First-principles data

YSc₇ (Fm3̄m, #225), neutral Sc vacancy defect (next to 10 Sc and 2 Y), 32-site supercell | r²SCAN | density of states within about 0.4 eV of the Fermi level 1.807 states/eV per atom
TaNi₃ (P6₃/mmc, #194) | r2SCAN+SOC | density of states within about 0.4 eV of the Fermi level 0.498 states/eV per atom
ZrNi₄Ag (F4̄3m, #216), neutral Ag-on-Ni antisite defect, 24-site supercell | MS0 | density of states within about 0.4 eV of the Fermi level 0.598 states/eV per atom
Cs2NbClI5 (I4mm), K substituting for Cs, 12.5% K | PBEsol | density of states within about 0.4 eV of the Fermi level 0.744 states/eV per atom
Ba₃Cu₄P₄ (P3̄m1, #164), neutral native P interstitial, 33-site supercell | PBEsol | density of states within about 0.4 eV of the Fermi level 0.329 states/eV per atom
W₂TiMoTe₈ (P1, #1), Al substitutional on Mo, on 1 of 4 sublattice sites | HSEsol | density of states within about 0.4 eV of the Fermi level 0.276 states/eV per atom
LaPtSb (P6₃mc, #186), neutral La vacancy defect, 24-site supercell | r²SCAN (remark: doubtful) | density of states within about 0.4 eV of the Fermi level 0.440 states/eV per atom
ScRu₃Sn₂ (P3̄m1, #164) | HSE06 | density of states within about 0.4 eV of the Fermi level 0.238 states/eV per atom
NiAl₇ (Fm3̄m, #225), neutral Al vacancy defect (next to 12 Al), 64-site supercell | HSE06 (remark: doubtful) | density of states within about 0.4 eV of the Fermi level 0.380 states/eV per atom
HfTiMoSi₆ (P2, #3), vanadium substitutional on Hf, on 1 of 4 sublattice sites | HSE06 | density of states within about 0.4 eV of the Fermi level 0.229 states/eV per atom
Ti₂V₃Si₄ (P2₁/c, #14) | TM | density of states within about 0.4 eV of the Fermi level 0.525 states/eV per atom
Sc4FeIn3 (P4/mmm) | PBEsol | density of states within about 0.4 eV of the Fermi level 0.659 states/eV per atom | spin polarisation near the Fermi level 7.84 % | largest spin moment on one atom 0.265 μB
USbBi (P4/nmm, #129), Ge substitutional on Sb, on 1 of 8 sublattice sites | LDA | density of states within about 0.4 eV of the Fermi level 2.292 states/eV per atom | spin polarisation near the Fermi level 1.89 % | net spin moment of the cell 0.496 μB | largest spin moment on one atom 1.862 μB
CaPdGa2Ge (I4mm) | HSE03 | density of states within about 0.4 eV of the Fermi level 0.264 states/eV per atom
Y4Ga3Al (Pmm2), neutral Y-on-Ga antisite (site 3 of 3), 32-atom cell | r2SCAN+SOC | density of states within about 0.4 eV of the Fermi level 0.753 states/eV per atom
Ti₂S₃ (titanium(III) sulfide) (R3̄, #148), Sn substitutional on Ti (site 2 of 3), on 1 of 12 sublattice sites | GFN1-xTB (tight binding) | density of states within about 0.4 eV of the Fermi level 2.390 states/eV per atom
Co₂AgAl₂ (R3m, #160), Ga substitutional on Al (next to 3 Ag, 6 Al and 3 Co), on 1 of 14 sublattice sites | r2SCAN+rVV10 (remark: doubtful: the cells may be in different spin or electronic states, so their differences needn't come from the stated change) | density of states within about 0.4 eV of the Fermi level 0.537 states/eV per atom | spin polarisation near the Fermi level -38.37 % | net spin moment of the cell 20.52 μB
ZrCoZn₄ (Pmma, #51), neutral Co vacancy defect, 24-site supercell | MS-PBEl | density of states within about 0.4 eV of the Fermi level 0.522 states/eV per atom
La₃Y₂Se₆ (C2/m, #12) | SG4 | density of states within about 0.4 eV of the Fermi level 0.346 states/eV per atom
A15 Mo₃Ir, Mg substitutional on Ir, on 1 of 8 sublattice sites | r2SCAN+rVV10 | density of states within about 0.4 eV of the Fermi level 0.964 states/eV per atom
Y₂Pt₄InGa₃ (P4̄m2, #115) | MS-PBEl | density of states within about 0.4 eV of the Fermi level 0.474 states/eV per atom
Cu₆MoO₈ (Pm3̄, #200), neutral He at an interstitial site, 30-site supercell | r2SCAN+D3(BJ)-ATM | density of states within about 0.4 eV of the Fermi level 0.386 states/eV per atom | spin polarisation near the Fermi level 8.67 % | net spin moment of the cell 10.51 μB | largest spin moment on one atom 1.393 μB
Sc₂VO₅ (I4̄, #82), Ga substitutional on vanadium (4-fold site), on 1 of 5 sublattice sites | PBEsol | density of states within about 0.4 eV of the Fermi level 0.219 states/eV per atom | spin polarisation near the Fermi level 95.20 % | net spin moment of the cell 3 μB | largest spin moment on one atom 0.595 μB
Ca₃CoRhO₆ (R3̄c, #167) | LDA | density of states within about 0.4 eV of the Fermi level 0.486 states/eV per atom | spin polarisation near the Fermi level -47.63 % | largest spin moment on one atom 2.648 μB; vs measured: ordered moment 3.7 μB (for Co, along c, ordered trigonal prismatic Co site, neutron diffraction)
TaCoAl₅ (P4/mmm, #123), Ir substitutional on Co, on 1 of 4 sublattice sites | r²SCAN | density of states within about 0.4 eV of the Fermi level 0.434 states/eV per atom
Co₃Pt₅ (Cmmm, #65) | r²SCAN (remark: doubtful) | density of states within about 0.4 eV of the Fermi level 0.743 states/eV per atom | spin polarisation near the Fermi level -39.44 %
Cu₂HgSnSe₂Te₂ (C2, #5) | r2SCAN+SOC | density of states within about 0.4 eV of the Fermi level 0.100 states/eV per atom
BaIr₂Ga₃ (Cmcm, #63) | PBEsol | density of states within about 0.4 eV of the Fermi level 0.433 states/eV per atom
Cu₂Al₃ (P3̄m1, #164) | OFR2 | density of states within about 0.4 eV of the Fermi level 0.255 states/eV per atom
TiTaMoRu (F4̄3m, #216), neutral Ta-on-Ti antisite defect, 32-site supercell | r²SCAN | density of states within about 0.4 eV of the Fermi level 0.619 states/eV per atom
In4N2PAs (R3m) | mBEEF | density of states within about 0.4 eV of the Fermi level 0.086 states/eV per atom
TaSi₂ (tantalum disilicide) (P3₂12, #153), Sr substitutional on Ta, on 1 of 9 sublattice sites | r2SCAN+SOC | density of states within about 0.4 eV of the Fermi level 0.262 states/eV per atom